CuAuAg$_4$ (space group C2/m) was studied in LDA (VWN) (remark: doubtful: it includes the strain energy of another functional's geometry), where its mixing enthalpy with respect to Immm AuAg$_2$ and Immm CuAg$_2$ equals 15.69 meV atom⁻¹.
Within MACE-MPA-0 (machine-learned potential), Ta5Ti3C4 (space group Cm) (remark: doubtful: the cell and its end members may not have kept one structure) is found to have a mixing enthalpy with respect to P-3m1 Ti$_2$C and P-3m1 Ta$_2$C of -14.60 meV atom⁻¹.
Within hybrid DFT (HSE06), VMo (space group P4/nmm) is found to have a compression modulus of 247 GPa.
Within DFT (r2SCAN), CdNbAu2 (space group P4/mmm) is found to have a lowest zone-center optical phonon frequency (negative if imaginary) of 70.48 cm⁻¹.